DFT results

According to Stillinger-Weber (force field), Hg4SSeTe2 (R3m) has a volume per atom of 30 Å³/atom.
According to rSCAN, ScZn2 (P6/mmm) (-1% biaxial strain in the (0001) plane) has a DOS within ~0.2 eV of E_F of 0.565 states/eV per atom and an average electron speed at the Fermi level of 5.508 10⁵ m/s.